B interstitial migration in NiSi (nickel monosilicide) (space group Pnma, orthorhombic) (rate-limiting transition state for 3D diffusion, B with 2 Ni and 2 Si neighbors) was studied in r2SCAN meta-GGA, where its minimum B-Ni distance equals 1.81 Å, its minimum B-Si distance equals 1.99 Å, its separation of the boron atom from the closest ideal B-neighboring nickel lattice site equals 1.35 Å and its site-to-site distance d for the B jump equals 1.87 Å.
Within r2SCAN meta-GGA, B trapped at a vacancy of Si in Ni3Si (trinickel silicide) (space group Pm-3m, cubic) (B adjacent to 12 Ni) is found to have a minimum B-Ni distance of 2.16 Å and an off-center displacement of B from the vacancy at the nearest ideal Si site of 0.40 Å.